{"compound": "TlBiO2", "space_group": "P21/m", "method": "r2SCAN+rVV10", "formation energy from the elements [eV/atom]": -1.10}
{"compound": "LiLu3O5", "space_group": "No. 147", "method": "HSE06", "formation energy from the elements [eV/atom]": -3.33}